Simulation summary

We ran HSE06 hybrid DFT on ordered PbSnS1.5Se0.5 (space group Cm) and found that its V/N is 26.7 Å3/atom.
When YRh2Zn3 (space group P6/mmm) is calculated with r2SCAN meta-GGA, the phonon-limited in-plane resistivity ρab at 300 K is 22.10 micro-ohm cm, the phonon-induced electrical resistivity in the c direction at 300 K is 10.48 micro-ohm cm, the electron-phonon coupling strength λ is 0.329 and the average distance an electron travels between collisions at 300 K is 8.533 nm.
When Ti4SiCN2 (space group Pmm2) is calculated with DFT (PBEsol), the min. optical phonon freq. at Γ (imag. as negative) is 135.5 1/cm.
When LuMo5 (space group P4/mmm) ([100] axis strained by +1%, remaining dimensions unchanged) is calculated with PET-OMAD-S (machine-learned potential), the E_strain is 1.654 meV per atom and the axial stress under uniaxial loading (tensile positive) is 3.131 GPa.
We ran SCAN+rVV10 on wurtzite InP (space group P63mc) (+1.5% uniaxial strain along [1-100]) and found that its E_strain is 1.189 meV per atom and its axial stress under uniaxial loading (tensile positive) is 1.194 GPa.
We ran PET-OMat-S (machine-learned potential) on CsBiS2 (space group R-3m) and found that its min. optical phonon freq. at Γ (imag. as negative) is 40.33 1/cm.
We ran DFT (PBEsol) on ScWV4 (space group F-43m) and found that its longitudinal sound velocity vl (polycrystalline) is 4.982 km/s, its polycrystalline shear wave velocity is 1.501 km/s and its elastic-constant Debye temperature TD is 208.0 K.
We ran DFT (PBEsol) on CoNiVSi3 (space group I212121) and found that its polycrystalline shear wave velocity is 4.203 km/s and its elastic-constant Debye temperature TD is 594.9 K.